Calculated properties

* Ti4Mo2AlSn in R-3m: optB86b-vdW electronic DOS in a window of about ±0.2 eV centered on the Fermi energy 0.539 states/eV per atom
* In2GaP3 in I-4m2: MACE-MPA-0 (machine-learned potential) C44 43.42 GPa, Poisson's ratio (Voigt–Reuss–Hill average) 0.300, hardness (Vickers, empirical estimate) 4.977 GPa, isotropic aggregate VP 5.125 km/s, speed of sound (shear waves, polycrystal) 2.740 km/s, Debye characteristic temperature from elastic data 312.8 K
* TlAuP2 in R3m: DFT (PBEsol) softest optical mode frequency at q = 0 (negative if unstable) 29.48 cm⁻¹
* B2 CoGa: PET-OMat-S (machine-learned potential) E_f -0.3 eV atom⁻¹; vs expt.: formation enthalpy = -71 kJ/mol (B2)